{"compound": "missing Ge atom close to the GeO2/Ge(001) heterointerface", "system": "2.1 Å deep on the Ge side of interface 1, 4 Ge bonds at the site", "method": "HSE06", "remark": "one site in one model; this method missed its lab check", "isotropic Ge-73 hyperfine coupling of the atom with the most spin (charge state -3) [MHz]": -325.8}
{"compound": "Ga dangling bond with three N back-bonds where Ge replaces the Ga, near the SiO2/GaN interface on the polar faces", "system": "0.6 Å into the GaN from its (0001) gallium-face interface with SiO2 (interface 1)", "method": "HSE06", "remark": "one site in one model; this method missed its lab check", "isotropic Ge-73 hyperfine coupling of the atom with the most spin (charge state +1) [MHz]": -436.1}
{"compound": "Ge on Si's site near the interface of HfO2/SiO2 on Si(001)", "system": "0.7 Å into the amorphous SiO2 from interface 2, the first interface of SiO2 with HfO2, at a site bonded to 4 O", "method": "HSE06", "remark": "one site in one model; this method missed its lab check", "isotropic Ge-73 hyperfine coupling of the atom with the most spin (charge state -1) [MHz]": -931.4}